DFT results

Al4Ti3O12 (space group R-3, rhombohedral) was studied in rigid-ion Morse (force field), where its cell volume per atom equals 9.3 Å³/atom.
The (001) surface of CoGe (space group Pnma) (6.0 Å film) was studied in HISS, where its density of states within about 0.2 eV of the Fermi energy equals 0.272 states/eV per atom.